r²SCAN gives Ga7P2As3Sb2 (Cm) a harmonic mean of the directional hole effective masses of 0.224 m_e and a median energy of optical transitions of 4.061 eV. r²SCAN predicts that Zn2Cd2MgO5 (I-4m2) has a harmonic mean of the directional hole effective masses of 0.544 m_e and a median energy of optical transitions of 6.330 eV. GGA-PBEsol gives pyrite-type TiO2 (Pa-3) a harmonic mean of the directional hole effective masses of 0.741 m_e and a median energy of optical transitions of 3.894 eV. Experimentally, TiO2 (anatase, I41/amd) has a hole mass of 0.8 m_e (298 K). WC gives 2H-AgInO2 (P6_3/mmc) (remark: doubtful: the gap is so narrow that the bands may be inverted) a harmonic mean of the directional hole effective masses of 1.205 m_e. mBJ gives SnAg2MgSe4 (I-42m) a harmonic mean of the directional hole effective masses of 0.489 m_e. mTASK predicts that C4H10Se (P2_1) (at 3 GPa) has a harmonic mean of the directional hole effective masses of 4.455 m_e. r²SCAN predicts that CdLiBN2 (I-4m2) has a harmonic mean of the directional hole effective masses of 0.906 m_e, a G_VRH of 18.99 GPa, a Young's modulus E in the Hill approximation of 52.90 GPa, an elastic tensor component C11 of 106.3 GPa and an elastic tensor component C12 of 57.00 GPa. optB88-vdW gives C6H18AlCl3N2 (Pnma) (+2% uniaxial strain along [100], other dimensions held) (remark: doubtful) a harmonic mean of the directional hole effective masses of 3.298 m_e.